DFT results

Within r2SCAN meta-GGA, Ag3CrO4 in C2 (remark: the magnetic order is undecided) is found to have a net magnetization of 0.12 μB per atom.

Within r²SCAN+U, LuCuO3 in Ama2 is found to have a net magnetization of 0.00 μB per atom.

Sr2Cu2O5 in P2/c was studied in r²SCANh, where its net magnetization equals 0.00 μB per atom.

Be12Sn2O15 in P3m1 was studied in r2SCAN meta-GGA, where its net magnetization equals 0.00 μB per atom.

Bi3Ni2Sb3O14 in C2 was studied in r²SCAN+U, where its net magnetization equals 0.00 μB per atom.

Within r²SCAN+rVV10, Sc3SiSe2 in Immm is found to have a net magnetization of 0.00 μB per atom.

YSc6Se8 in Immm was studied in r2SCAN meta-GGA, where its net magnetization equals 0.00 μB per atom.

TlAlGe2O6 in I4_1/a was studied in r2SCAN meta-GGA, where its net magnetization equals 0.00 μB per atom.

Co2VSb in Fm-3m was studied in r2SCAN meta-GGA, where its net magnetization equals 1.00 μB per atom.

Cd3In2Si2P4S4 in P-4 was studied in r2SCAN meta-GGA, where its net magnetization equals 0.00 μB per atom.

Y5PdAu4Ga30 in P4/m was studied in r2SCAN meta-GGA, where its net magnetization equals 0.00 μB per atom.

Tl3PbZrTe4I in P2_1/c was studied in r²SCAN+rVV10, where its net magnetization equals 0.00 μB per atom.

Mg2HgCdS4 in I-42m was studied in HSE06 hybrid DFT, where its net magnetization equals 0.00 μB per atom.

BaS2O6 in Pa-3 was studied in HSE06 hybrid DFT, where its net magnetization equals 0.00 μB per atom.

SrRh2Si2 in I4/mmm was studied in r2SCAN meta-GGA, where its net magnetization equals 0.00 μB per atom.

Within HSE06 hybrid DFT, Na5Cu7O6 in Immm is found to have a net magnetization of 0.00 μB per atom.

Within rev-vdW-DF2, Li3(O2)F in R-3m is found to have a net magnetization of 0.00 μB per atom.

Within r2SCAN meta-GGA, LiTaRhIn in F-43m is found to have a net magnetization of 0.00 μB per atom.

Li2WMo3N6 in P6_3/mcm was studied in r2SCAN meta-GGA (remark: the magnetic order is undecided), where its net magnetization equals 0.00 μB per atom.

BaSrV2O6 in P63/mmc was studied in r2SCAN meta-GGA, where its net magnetization equals 0.20 μB per atom.

Within r2SCAN meta-GGA, NaLuF4 in P3 is found to have a net magnetization of 0.00 μB per atom.

Lu7ThV5Re2OsB32 in Pm was studied in HSE06 hybrid DFT (remark: the magnetic order is undecided), where its net magnetization equals 0.00 μB per atom.

Within r²SCAN+rVV10, Be2HgP2 in P-3m1 is found to have a net magnetization of 0.00 μB per atom.

YAu in Cmcm was studied in r2SCAN meta-GGA, where its net magnetization equals 0.00 μB per atom.

Within r2SCAN meta-GGA, BiVO4 in Pnc2 is found to have a net magnetization of 0.00 μB per atom.

Within HSE06 hybrid DFT, CsGaSBr2 in C2/m is found to have a net magnetization of 0.00 μB per atom.

Ba3SbN in P63/mmc was studied in r2SCAN meta-GGA, where its net magnetization equals 0.00 μB per atom.

Sr4Ti3Nb2O15 in R-3m was studied in r2SCAN meta-GGA, where its net magnetization equals 0.00 μB per atom.

RhVO4 in I4_1md was studied in r²SCAN+U, where its net magnetization equals 0.00 μB per atom.

Within r2SCAN meta-GGA, ThBeSbN in P4/nmm is found to have a net magnetization of 0.00 μB per atom.

Fe2Pt2O7 in P-1 was studied in r²SCAN+U, where its net magnetization equals 0.00 μB per atom.

Within r²SCAN+D4, trigonal PtBi2 in P31m is found to have a net magnetization of 0.00 μB per atom.